Simulation summary

With transition-state theory on optB88-vdW//r²SCAN+rVV10, we obtain for the reaction O-H* + Ru(EtCp)(dmpd) → O-Ru(EtCp)* + Hdmpd (Ru(EtCp)(dmpd) = (2,4-dimethylpentadienyl)(ethylcyclopentadienyl)ruthenium) at a full inhibitor layer of bis(dimethylamino)dimethylsilane (bound by SiMe2(NMe2)2 + H* → SiC4H12N* + C2H7N; 2.1 per nm²), less one molecule per cell, on a-SiO₂ (4.1 OH/nm²) (1.45 nm² cell, gas at 10 Pa) (remark: not checked against measurements; one patch of a glass that a learned potential made; the reference layer relaxed to a lower form; the slab has a lower form; with estimated vibrations) a −k_B d ln k_des/d(1/T) of the gaseous product at 250 °C of 1.12 eV and a log10 of the desorption rate constant of the gaseous product in s⁻¹ at 250 °C of 8.8.